Computed values

r2SCAN predicts that Ag3Au3In (Imm2) has an rms group velocity of electrons at the Fermi energy of 12.03 10⁵ m/s. r2SCAN predicts that CsPd2P2 (I4/mmm) has an rms group velocity of electrons at the Fermi energy of 7.06 10⁵ m/s, a plasma frequency for light polarized along a of 5.78 eV, a plasma frequency ωp along b of 5.78 eV, a Drude plasma frequency for E ∥ c of 1.00 eV and a plasma frequency anisotropy ωp,mid/ωp,min of 5.8.